First-principles data

According to PET-OMat-S (machine-learned potential), Co4GaGe3 [Pmc21] (remark: without LO-TO splitting) has a top zone-centre optical mode of 326 cm^-1.
According to MACE-MPA-0 (machine-learned potential), Ni5CuSe6 [R-3] has an elastic stiffness c44 of 15.93 GPa, a Poisson's ratio from the Hill-averaged bulk and shear moduli of 0.411, a polycrystalline longitudinal elastic wave velocity vl of 4.254 km s⁻¹, a transverse sound velocity vt of the polycrystalline aggregate of 1.652 km s⁻¹ and a Debye temperature ΘD from the average sound velocity of 221.8 K.
At the DFT (PBE) level, Sn2GeSi3N8 [Pm] (+2.4% strain along [001], no Poisson relaxation) (remark: doubtful: the cell isn't fully relaxed) shows a calculated band gap of 1.61 eV.
According to SevenNet-l3i5 (machine-learned potential), MgAlSi [P4/nmm] has a volume per atom of 18.2 A^3/atom.